Substitutional Cu on the Mg site (site 3 of 3) in Mg2Pt3Al (Cmmm) (1 in 12) was studied in r2SCAN+D3(BJ) (remark: doubtful: it includes the strain energy of another functional's geometry), where its ΔE_sub equals 1.11 eV. Substitutional Ag on the Pt site (4-fold site) in Sr2RuPt3Ge4 (P-4m2) (1 in 9) was studied in PET-OMat-S (machine-learned potential), where its ΔE_sub equals 1.71 eV. Substitutional Ni on the Pt site in PtPd6Ag (P4/mmm) (1 in 4) was studied in DFT-PBEsol, where its ΔE_sub equals 0.24 eV. Cd substituting for Ag in CaPt4Ag (F-43m) (1 in 8) was studied in DFT (r2SCAN), where its ΔE_sub equals -0.59 eV. Within r2SCAN+D3(BJ)-ATM, substitutional As on the Se site in a sheet of ZrSeTe (1 in 12) (remark: doubtful) is found to have a ΔE_sub of 1.43 eV. Sc substituting for Y (site 1 of 2) in LaY4In5 (P4/mmm) (1 in 16) was studied in DFT-PBEsol, where its ΔE_sub equals 0.20 eV. Substitutional Ge on the Sn site in ζ-Cu10Sn3 (P6_3/m) (1 in 6) was studied in DFT-PBEsol, where its ΔE_sub equals 0.17 eV. Substitutional Ga on the In site in Ti2InN (R-3m) (1 in 7) was studied in mBEEF (remark: doubtful: it includes the strain energy of another functional's geometry), where its ΔE_sub equals -0.34 eV. Within hybrid DFT (HSE06), Zr substituting for Mo in MgMoN2 (P63/mmc) (1 in 8) (remark: doubtful: it includes the strain energy of another functional's geometry) is found to have a ΔE_sub of 0.15 eV. Ti substituting for Sb in Cu3SbS4 (Pmn21) (1 in 4) was studied in PET-OMAD-S (machine-learned potential), where its ΔE_sub equals -3.07 eV. Within DFT-PBEsol, substitutional Bi on the Ti site in HfGa2-type TiAl2 (1 in 8) is found to have a ΔE_sub of 3.33 eV. Substitutional Cl on the Se site (site 2 of 2) in Pb8SSe6Te (Cmmm) (1 in 12) was studied in MS-PBEl (remark: doubtful: it includes the strain energy of another functional's geometry), where its ΔE_sub equals -0.04 eV.